Formula & Symmetry & System & Theory & Remark & Result \\
\hline
wurtzite aluminum nitride & - & Mg–Zr defect pair (Mg_Al–Zr_Al), most favourable atomic arrangement for each defect charge & r²SCAN & not checked against measurements & relaxation volume in charge state 0 12.8 Å^3; slope of the defect formation energy versus biaxial strain in the (001) plane (tensile positive) for charge state 0 -350 meV/%; dE_f/dε for uniaxial stress ∥ [100] (ε > 0 in tension, q = 0, min. over orientations) -134 meV/%; highest slope of formation energy vs. tensile strain among defect orientations, uniaxial stress along [100], charge 0 -120 meV/% \\
reaction Ni(CH2CHCH2)(Cp)* → Ni(cyclo[CCHCHCHCH])(CH2CHCH2)* + H* on Ni-terminated δ-Ni2Si(100) (axes b < a < c) precovered with 7.6 H per nm² & - & 1.05 nm² of surface per periodic cell & harmonic transition-state theory on optB88-vdW//rev-vdW-DF2 & the same calculation in rev-vdW-DF2 missed its lab check on clean surfaces' barriers; the layer rearranges into a higher form than its reference, and a lower one may exist; DFT didn't follow the whole path; may be too fast, as any rise to the separated fragments isn't counted & log10 γ (reaction probability per gas-phase collision with the surface, no blocking by the layer, 300 °C) -0.8 \\
InP (space group F-43m) doped with 3.1×10²⁰ cm⁻³ C occupying 1.56% of the In sublattice & - & dopants neutral and periodically arranged, cell fixed at undoped r2SCAN+rVV10, Wyckoff site symmetry 3m, no SOC & TASK on r²SCAN geometries & not checked against measurements; another form is close in energy, and other methods may prefer it & v_doped/v_undoped (conduction band velocity, supercell folding corrected, at the filling level for one electron per dopant) 0.97; spectral weight retained by the unfolded CB at the energy that one electron per dopant would fill it to 62 %; C-derived fraction of the conduction band (CB) at the nominal Fermi level for one electron per impurity 0.5 %; percentage contribution of the replaced atom to the undoped conduction band, at the level it would fill to if each dopant gave one electron 0.9 % \\
Ga vacancy near the Si3N4/Al0.25Ga0.75N interface, polar faces & - & 5.8 Å from interface 1 toward the Al0.25Ga0.75N bulk, metal-polar (0001) Al0.25Ga0.75N/Si3N4 boundary, bonds to 4 N & HSE06 & one site in one model; this method missed its lab check & vertical CTL from q = -1 to q = -2 with respect to the Al0.25Ga0.75N VBM 2.60 eV; ionic relaxation energy in charge state -2 after a vertical transition from charge state -1 0.64 eV; vertical CTL from q = -2 to q = -1 with respect to the Al0.25Ga0.75N VBM 1.41 eV; ionic relaxation energy in charge state -1 after a vertical transition from charge state -2 0.54 eV; configuration-coordinate difference ΔQ between the -1 and -2 charge states 1.8 amu^½ Å \\
gas-phase dissociation Si(GeH3)(NMe2)3⁺ → Si(NMe2)3 + GeH3⁺ & - & - & ωB97M-V//ωB97X-D3(BJ) & not checked against measurements & 0 K dissociation energy 3.73 eV \\
α-alumina & R-3c, No. 167 & W at an interstitial site, total spin moment of 0 μB in the +4 charge state and 1 μB in the +3 charge state & HSE06 & the same atoms are lower as another defect; one charge is never the lowest (negative U); the spin is unsure; it has rearranged away from the named sites; such values missed their lab check & relaxation energy in charge state +4, from the equilibrium geometry of charge state +3 1.17 eV; S (q = +4, from the q = +3 geometry) 21; energy of the effective phonon mode at charge +4, 1D configuration coordinate for the +4/+3 transition 44 meV; relaxation energy in charge state +3, from the equilibrium geometry of charge state +4 1.17 eV; S (q = +3, from the q = +4 geometry) 21; energy of the effective phonon mode at charge +3, 1D configuration coordinate for the +4/+3 transition 44 meV \\
aqueous-phase scission of the silicon–oxygen bond in SiF3-OSi(OH)3 (a molecular model for SiO2) by H3PO4 & - & 2 additional explicit water molecules, 1 M etchant, associative mechanism & LC-ωPBE-D3(BJ)/SMD//B3LYP-D4 & this method missed its lab check & ΔG(INT3, adduct) vs. separated reactants at 25 °C 32.0 kJ/mol; Gibbs free energy of the product complex relative to the separated reactants at 25 °C 24.0 kJ/mol \\
galena (lead sulfide) & - & W incorporated on the Pb sublattice & DD-RSH-CAM & - & distance between W and its nearest neighbor S in the +1 charge state 2.53 Å; distance of the W atom from the lattice site, charge +1 0.03 Å \\